SrRh<sub>2</sub>SiGe in P4/nmm by GGA-PBEsol → ΔH<sub>f</sub> -0.8 eV atom⁻¹
Pt<sub>6</sub>PbAl in P4/mmm by LDA (remark: doubtful: it includes the strain energy of another functional's geometry) → ΔH<sub>f</sub> -0.4 eV atom⁻¹
Hf<sub>5</sub>Se<sub>3</sub>S in Cm by r²SCAN → ΔH<sub>f</sub> -1.1 eV atom⁻¹
LiAs<sub>3</sub>O<sub>8</sub> in C2/m by mBEEF (remark: doubtful: it relaxed to a cell whose proportions differ from the given one's by over 8%) → ΔH<sub>f</sub> -1.5 eV atom⁻¹
EuNi<sub>2</sub>In<sub>2</sub> in C2/m by PET-OMat-S (machine-learned potential) → ΔH<sub>f</sub> -0.3 eV atom⁻¹
SrNiCuZn in R3m by HSE → ΔH<sub>f</sub> -0.1 eV atom⁻¹
Ta5In11 in P4mm by r²SCAN → ΔH<sub>f</sub> 0.2 eV atom⁻¹
scheelite-type yttrium vanadate by WC (remark: doubtful: it includes the strain energy of another functional's geometry) → ΔH<sub>f</sub> -3.0 eV atom⁻¹
Co<sub>3</sub>Ni in R-3m by RPA@PBEsol (remark: doubtful: it includes the strain energy of another functional's geometry) → ΔH<sub>f</sub> 0.0 eV atom⁻¹
Ga<sub>4</sub>BP<sub>5</sub> in I-4m2 by MACE-MPA-0 (machine-learned potential) → ΔH<sub>f</sub> -0.3 eV atom⁻¹
Ru<sub>2</sub>HfGe<sub>2</sub> in I4/mmm by MS2 (remark: doubtful: it includes the strain energy of another functional's geometry) → ΔH<sub>f</sub> -0.4 eV atom⁻¹
Sc<sub>2</sub>SnN in P6<sub>3</sub>/mmc by RPA@r2SCAN → ΔH<sub>f</sub> -1.3 eV atom⁻¹
InAl3Te4 in P63mc by r2SCAN+D3(BJ) → ΔH<sub>f</sub> -0.4 eV atom⁻¹
FeNiTi<sub>2</sub>O<sub>6</sub> in R3 by GGA-PBEsol → ΔH<sub>f</sub> -2.2 eV atom⁻¹
TiAu<sub>4</sub> in I4/m by r2SCAN+SOC (remark: doubtful: it includes the strain energy of another functional's geometry) → ΔH<sub>f</sub> -0.3 eV atom⁻¹
Ge<sub>2</sub>S<sub>3</sub> in R-3 by MACE-MPA-0 (machine-learned potential) (remark: doubtful: it includes the strain energy of another functional's geometry) → ΔH<sub>f</sub> -0.1 eV atom⁻¹
TaNiGa in F-43m by rSCAN (remark: doubtful: it includes the strain energy of another functional's geometry) → ΔH<sub>f</sub> -0.4 eV atom⁻¹
PtAu<sub>5</sub> in P-62m by RPA@r2SCAN (remark: doubtful: it includes the strain energy of another functional's geometry) → ΔH<sub>f</sub> 0.0 eV atom⁻¹
InGa<sub>2</sub>Al<sub>3</sub>As<sub>6</sub> in R3 by r²SCAN → ΔH<sub>f</sub> -0.5 eV atom⁻¹
UIr2 in Fd-3m by optPBE-vdW (remark: doubtful) → ΔH<sub>f</sub> -0.6 eV atom⁻¹
CsGeN in P4/nmm by WC → ΔH<sub>f</sub> 0.1 eV atom⁻¹
Zr<sub>3</sub>VTa<sub>6</sub>Si<sub>8</sub> in P1 by r²SCAN (remark: doubtful) → ΔH<sub>f</sub> -0.7 eV atom⁻¹
Tl<sub>2</sub>SCl<sub>4</sub>Br<sub>2</sub> in I4/mmm by GGA-PBEsol → ΔH<sub>f</sub> -0.6 eV atom⁻¹
VTa<sub>8</sub> in I4/mmm by PET-OMAD-S (machine-learned potential) → ΔH<sub>f</sub> 0.0 eV atom⁻¹